1. Cu2 Ge1 Sc2 Sn1 (P3m1, #156): PET-OMAD-S (machine-learned potential) volume 17.2 Å³/atom
2. Bi2 Hf3 P2 Ti1 (P3m1, #156): WC density of states within about 0.2 eV of the Fermi level 0.299 states/eV per atom
3. PbHg2ZnSe4 (Pm): HSE06 calculated smallest direct gap 1.508 eV
4. Cr1 V1 Zr2 (R3̄m, #166), lattice parameters set to Zr₂VMo values: PBEsol net moment 0.42 μB/atom
5. IrGaGe (F-43m): vdW-DF3-opt2 volume 17.4 Å³/atom
6. O2 Se1 (P4₁2₁2, #92): r2SCAN density 4.171 g/cm³, mean distance to the nearest neighbour 1.667 Å, lattice constant a 4.972 Å, lattice constant c 7.149 Å, mean distance from Se to its 4 nearest neighbours 1.918 Å; vs experiment: O2 Se1 (selenolite, tetragonal, P42/mbc): density = 4.161 g/cm³ (299 K, X-ray diffraction)
7. Cd2 Mg2 O5 S1 Zn2 (C2, #5): r2SCAN+D4 hole mass (harmonic mean over directions) 0.665 m_e
8. W3Ta (R-3m): HSE06 calculated band gap 0.00 eV
9. B2 Ba1 Ir3 (P6/mmm, #191): HSE06 calculated band gap 0.00 eV
10. Fr2Na3I2Cl3 (Cm): PET-MAD-S 1.6 (machine-learned potential) bulk modulus 15 GPa
11. Mo1 Pt1 W2 (P4/mmm, #123): PET-MAD-S 1.6 (machine-learned potential) energy of formation 0.03 eV/atom
12. CsMgAs (P4/nmm): optB88-vdW energy of formation -0.78 eV/atom
13. MgCd2S2Se (I-4m2): PBE0 calculated band gap 3.03 eV
14. La1 Li1 Te2 (R3̄m, #166): SevenNet-l3i5 (machine-learned potential) volume 31.2 Å³/atom
15. O7 Sc2 Si1 Sn1 (Cm, #8), lattice parameters set to Sc₂SnGeO₇ values: r2SCAN (remark: without LO-TO splitting) top optical phonon 1037 cm-1
16. Cd1 Ga2 Hf1 (P4/mmm, #123): r2SCAN volume 17.9 Å³/atom
17. Cd1 S3 Se1 Zn3 (Pmm2, #25): PBEsol+D3(BJ)-ATM hole mass (harmonic mean over directions) 0.333 m_e, shear modulus (Hill average) 27.28 GPa, Young's modulus (Hill average) 73.03 GPa, Poisson's ratio (Hill average) 0.338, longitudinal speed of sound in a polycrystal 4.804 km/s
18. Li3UO4 (I4/mmm): MACE-MPA-0 (machine-learned potential) volume 10.8 Å³/atom
19. In3GaSb2As2 (Cm): r2SCAN mean distance from Sb to its 4 nearest neighbours 2.788 Å
20. WNi (Cmcm): mBEEF energy of formation 0.04 eV/atom
21. Ge2 Ta2 V1 Zr1 (I4mm, #107): PET-MAD-S 1.6 (machine-learned potential) energy of formation -0.40 eV/atom
22. Ga2 In1 Sb3 (Cmc2₁, #36): HSE06 calculated band gap 0.49 eV
23. Nb2 Pd1 (Fmmm, #69), +0.5% (100) biaxial strain: PBEsol (remark: without LO-TO splitting) top optical phonon 228 cm-1
24. Al1 S1 Si1 (R3̄m, #166), -0.75% (0001) biaxial strain: r2SCAN+rVV10 energy relative to the unstrained cell 1.282 meV/atom, mean in-plane stress, positive in tension -1.261 GPa